First-principles data

tetragonal Mn-Fe-Co-Pd compound MnFe4Co2Pd (I4/mmm, tetragonal) | HSEsol | atomic volume 12 Å³ per atom
tetragonal OSr2Te (P4/nmm, tetragonal), under 8 GPa pressure | B3LYP | theoretical minimum direct band gap 3.034 eV | median energy of optical transitions 7.492 eV